Formula & Symmetry & Case & Method & Remark & Result \\
\hline
Al7BN8 & Cm & W on B's site, an ordered alloy & DD-RSH-CAM & spin-orbit coupling matters here, and is left out; less sure for a partly filled d or f shell & acceptor ionization energy (1-/0) 4.61 eV; E$_c$ − ε(1-/0) 1.28 eV \\
A-La$_2$O$_3$ & - & substitutional vanadium impurity at the La site, total magnetic moment 1 μB for q = +3 and 0 μB for q = +2 & DD-r2SCAN & the host also self-traps holes; such barriers missed their lab check, and real ones can be far lower & classical hole capture barrier at charge +2 from the configuration coordinate diagram 0.00 eV; Marcus barrier for hole capture in charge state +2 0.00 eV \\
indium gallium oxide (amorphous, 2 In per 1 Ga) & - & In atom (bonded to 6 O; 3.89 Å from the defect) at an O vacancy (charge 0; the missing O was bonded to 4 In; nearest metals In at 1.6 Å, In at 2.2 Å, In at 2.2 Å, In at 2.6 Å and In at 3.6 Å) & HSE06 on r2SCAN geometries & such values missed their lab check, which had only other elements; a learned potential made the glass & ¹¹⁵In nuclear quadrupole coupling constant (C_Q) -121 MHz \\
rearranged configuration of F- and NH-bearing amorphous Si$_3$N$_4$ & - & one impact of a neutral 15 eV Ar atom, incident along the surface normal, aim point 0.1 Å from the topmost Si, trajectory 0.69 Å from F (0.6 Å above the top) and 0.10 Å from Si (0.8 Å below the top), T = 0 K, depth measured down from the topmost host atom (negative above) & r2SCAN molecular dynamics & one trajectory, not a mean; a learned potential made the glass & kinetic energy of the target slab 58.3 fs into the simulation 5.59 eV; kinetic energy of the target slab 88.3 fs into the simulation 3.70 eV; kinetic energy of the target slab 110.8 fs into the simulation 3.94 eV; kinetic energy of the target slab 131.8 fs into the simulation 4.79 eV; kinetic energy of the target slab 173.8 fs into the simulation 4.34 eV; kinetic energy of the target slab 194.8 fs into the simulation 4.98 eV \\